First-principles data

SnNiYLi [F-43m] was studied in WC, where its wavenumber of the lowest-lying optical phonon at the Brillouin zone centre (negative if imaginary) equals 144.4 1/cm.
Within HSEsol, Al2ZnPt2 [P-3m1] (at 8 gigapascals) is found to have a computed energy band gap of 0.00 eV.
Within DFT-PBEsol, ZnCo4Sc3 [R-3m] is found to have a computed energy band gap of 0.00 eV.
Within rev-vdW-DF2, W2Mo2S7Te [P3m1] (under uniaxial strain of +1.6% in the [11-20] direction, other dimensions fixed) is found to have a strain energy of 3.073 meV per atom and a σ_uniaxial (tensile > 0) of 3.278 GPa.